OH-terminated amorphous SiO$_{2}$ (4.1 OH nm⁻²), reaction O-[C5H13O2Si]* + Hf(NMe2)4 → O-Hf(NMe2)3* + [C5H13O2Si]NMe2 (Hf(NMe2)4 = tetrakis(dimethylamido)hafnium) at a full inhibitor layer of trimethoxy(propyl)silane (bound by Si(nPr)(OMe)3 + H* → SiC5H13O2* + CH4O; 2.8 per nm²), 10 Pa gas pressure, 1.45 nm² cell by transition-state theory on ωB97M-V//r²SCAN+rVV10 (remark: not checked against measurements; one patch of a glass that a learned potential made; the slab has a lower form; with estimated vibrations) => log10 of the first-order rate constant for reaction of the adsorbed species, in s⁻¹, at 250 °C -12.6